AM05 run on Ru₄Co₂PtNi (Amm2, no. 38) finished: density of states within about 0.2 eV of the Fermi energy = 1.332 states/eV per atom, electron spin polarization in an energy window around EF = -0.76 %, maximum local spin moment = 1.306 Bohr magnetons
r2SCAN meta-GGA run on PbSn₂HgSe₄ (Cmmm, no. 65) finished: density of states within about 0.2 eV of the Fermi energy = 0.133 states/eV per atom
HSE06 hybrid DFT run on RuCuAl₃ (I4mm, no. 107), +6.75% shear, axes [110] and [001] finished: density of states within about 0.2 eV of the Fermi energy = 0.171 states/eV per atom
r2SCAN meta-GGA run on UPd5Al2 (I4/mmm), +0.75% biaxial strain in the (110) plane finished: density of states within about 0.2 eV of the Fermi energy = 0.502 states/eV per atom, electron spin polarization in an energy window around EF = 58.89 %, maximum local spin moment = 2.255 Bohr magnetons
DFT-LDA run on Ta₄VMn₅ (P4/mmm, no. 123) finished: density of states within about 0.2 eV of the Fermi energy = 0.326 states/eV per atom
r2SCAN meta-GGA run on Ba₅In (P4/mmm, no. 123), +2% uniaxial deformation along [100], cell otherwise fixed finished: density of states within about 0.2 eV of the Fermi energy = 1.443 states/eV per atom, strain energy per atom = 1.269 meV atom⁻¹, uniaxial tensile stress (negative in compression) = 0.463 GPa
vdW-DF run on SnGeS₃ (P3̄1m, no. 162) finished: density of states within about 0.2 eV of the Fermi energy = 0.465 states/eV per atom
TASK run on CaMgCoGa₂ (P4/mmm, no. 123) finished: density of states within about 0.2 eV of the Fermi energy = 0.221 states/eV per atom, electron spin polarization in an energy window around EF = 65.30 %, maximum local spin moment = 0.925 Bohr magnetons